First-principles data

At the r2SCAN+rVV10 level, the B2H6 adsorption complex on clean Pt(111) (coverage 0.94 per nm², reacted: split into B2H3 (on Pt) and 3 × H (on Pt), 4 B-H bonds opened) shows a shortest bond from adsorbate B to surface Pt of 2.09 Å and a shortest bond from adsorbate H to surface Pt of 1.83 Å.